{"formula": "tetragonal RhPt₈", "sg": "I4/mmm", "case": "uniaxial ε_[001] = +1.5%, ε⊥ = 0", "xc": "HSE06", "average DOS within approximately ±0.2 eV of the Fermi level [states/eV per atom]": 1.455, "E_strain [meV per atom]": 3.240, "uniaxial normal stress (compression negative) [GPa]": 4.505}
{"formula": "cubic UNi₅", "sg": "F4̄3m", "case": "+3% (001) biaxial strain", "xc": "MACE-MPA-0 (machine-learned potential)", "volume per atom [Å^3/atom]": 13.4}